First-principles data

We ran PBE on RuCoPdNi (space group Pmmm) and found that its volume per atom is 13.0 Å^3/atom.